Calculated properties

Formula  Space group  Method  Result
Ba2Mn2F11  P32  r2SCAN+U  nearest neighbours (Mn–F) 1.77 Å; nearest neighbours (Ba–F) 2.53 Å
tetragonal strontium lanthanum telluride SrLa2Te4  I-42d, tetragonal  r2SCAN+rVV10  nearest neighbours (La–Te) 3.25 Å; nearest neighbours (Sr–Te) 3.30 Å
tetragonal Ni-Pd-Cu compound Ni4Pd4Cu5  I4/m, tetragonal  r²SCAN  nearest neighbours (Ni–Ni) 2.42 Å; nearest neighbours (Ni–Cu) 2.56 Å; nearest neighbours (Pd–Cu) 2.56 Å
trigonal BaGaSiH  P3m1, trigonal  r²SCAN  nearest neighbours (Ga–H) 1.73 Å; nearest neighbours (Ga–Si) 2.51 Å; nearest neighbours (Ba–H) 2.56 Å
tetragonal Hf-Bi compound HfBi4  P4/mcc, tetragonal  r2SCAN+rVV10  nearest neighbours (Hf–Hf) 2.93 Å; nearest neighbours (Hf–Bi) 3.07 Å
hexagonal Tb5Ge3B  P6_3/mcm, hexagonal  r²SCAN  nearest neighbours (Tb–B) 2.60 Å; nearest neighbours (Tb–Ge) 3.00 Å
monoclinic Ac4N2Te2Se  C2/m, monoclinic  r2SCAN+rVV10  nearest neighbours (Ac–N) 2.32 Å; nearest neighbours (Ac–Se) 3.11 Å; nearest neighbours (Ac–Te) 3.47 Å
orthorhombic Y-Ni-Ir compound Y2NiIr  Amm2, orthorhombic  r²SCAN  nearest neighbours (Ni–Ir) 2.52 Å; nearest neighbours (Y–Ni) 2.91 Å; nearest neighbours (Y–Ir) 2.92 Å
monoclinic La4Sb3N2  C2/m, monoclinic  r2SCAN+rVV10  nearest neighbours (La–N) 2.14 Å; nearest neighbours (Sb–Sb) 2.78 Å; nearest neighbours (La–Sb) 3.17 Å
monoclinic lithium protactinium sulfide Li4PaS4  C2/m, monoclinic  r²SCAN  nearest neighbours (Li–S) 2.41 Å; nearest neighbours (Pa–S) 2.71 Å
tetragonal Ti-Fe-Pd compound Ti2FePd9  P4/mmm, tetragonal  r²SCAN  nearest neighbours (Ti–Pd) 2.70 Å; nearest neighbours (Pd–Pd) 2.74 Å; nearest neighbours (Fe–Pd) 2.75 Å
hexagonal Ni3Si (trinickel silicide)  P6_3/mmc, hexagonal  r²SCAN  nearest neighbours (Ni–Si) 2.43 Å